Computed values

According to MACE-MPA-0 (machine-learned potential), MnCo$_{2}$ (Cmcm) has an atomic volume of 10.9 Å^3/atom.
At the r2SCAN+D3(BJ)-ATM+SOC level, a Ta$_{2}$AlC(11$\bar{2}$0) slab (R3m) (film thickness 9.2 Å) shows a mean density of states in a window of roughly ±0.2 eV centred on E$_{F}$ of 0.429 states/eV per atom.
According to r2SCAN, Bi substituting for S (site 1 of 3) in wurtzite-stannite Cu2ZnGeS4 (Pmn21) (1 in 16) has an a-axis length of 7.425 angstrom, a b of 6.587 angstrom, a lattice parameter c of 6.256 angstrom, a mean dopant–neighbour distance over the 4 closest atoms of 2.623 angstrom and a change in average atomic volume of 3.189 %.
At the PET-OMAD-S (machine-learned potential) level, Ru$_{6}$Pt (C2/m) shows a formation energy of 0.09 eV per atom.
At the BEEF-vdW level, Mo$_{3}$WRh$_{8}$ (Cm) shows a mean density of states in a window of roughly ±0.4 eV centred on E$_{F}$ of 0.795 states/eV per atom.
According to r2SCAN, a Pd$_{3}$In$_{2}$As(010) slab (Cmc2$_{1}$) (film thickness 10.2 Å) has a computed band gap of 0.00 eV.
According to vdW-DF-C09, Cd on the Au site (site 1 of 3) in Y$_{4}$Au$_{3}$Al (Pmm2) (1/12 substitution) (remark: doubtful: it includes the strain energy of another functional's geometry) has a substitution energy E$_{sub}$ of 1.09 eV.
At the LDA level, an isolated sheet of WMo$_{2}$Se$_{4}$Te$_{2}$ (Cm) (2 layers thick) (remark: doubtful) shows an EA of 4.80 eV.
According to r2SCAN, Pd$_{2}$SnSe$_{3}$ (P$\bar{3}$m1) has a mean density of states in a window of roughly ±0.4 eV centred on E$_{F}$ of 0.489 states/eV per atom.
At the AM05 level, Pd2NiAu (R-3m) shows a mean density of states in a window of roughly ±0.2 eV centred on E$_{F}$ of 1.334 states/eV per atom, a mean Fermi speed of 2.548 10⁵ m/s, a spin polarisation near the Fermi level of -71.56 % and a maximum atom-resolved spin moment of 0.874 μ_B.
At the r2SCAN level, Ru on the Fe site in ScFeCo$_{2}$Sb$_{2}$ (Pmn2$_{1}$) (1/4 substitution) shows a mean density of states in a window of roughly ±0.4 eV centred on E$_{F}$ of 0.413 states/eV per atom, a spin polarisation near the Fermi level of 43.65 %, a net spin magnetic moment per cell of 12 μ_B and a maximum atom-resolved spin moment of 3.187 μ_B.
According to MACE-MPA-0 (machine-learned potential), ZrPt7Si2 (I4/mmm) has a lowest optical phonon frequency at Γ (imaginary shown as negative) of 64.58 cm⁻¹.